Simulation summary

At the rev-vdW-DF2 level, Ti_4 on unpassivated Si(100) p(2×2) (buckled-dimer reconstruction) (lowest-lying isomer found, unreacted with the support) (remark: the same calculation in r2SCAN+rVV10 missed its lab check; may include a change of the surface itself; an atom lies within the surface; the intact adatom is only metastable; a much lower form may have been missed; rests on an intact structure that is metastable against reacting with the surface; the flat form isn't level) shows an energy required to detach a single atom from the cluster onto the bare surface as an isolated adatom of 0.50 eV.